DFT results

## wurtzite GaN (space group P63mc), interstitial B, charge +1
DFT-HSE06 results
distance from B to N (the nearest N): 1.27 Å
stretching force constant between B and N (the nearest N): 69.8 eV/Å²
distance from B to Ga (the nearest Ga): 1.94 Å
stretching force constant between B and Ga (the nearest Ga): 16.0 eV/Å²
distance from B to Ga (the 2nd to 4th nearest Ga): 2.45 Å
stretching force constant between B and Ga (the 2nd to 4th nearest Ga): 2.7 eV/Å²